| Crystal | Space group | Theory | Result |
|---|---|---|---|
| MnAl$_{2}$I$_{4}$Br$_{4}$ | C2/m | HSE06 | magnitude of the largest Mn magnetic moment within atomic spheres 4.59 μB |
| MgV$_{2}$I$_{6}$ | C2/m | HSE06 | magnitude of the largest V magnetic moment within atomic spheres 2.71 μB |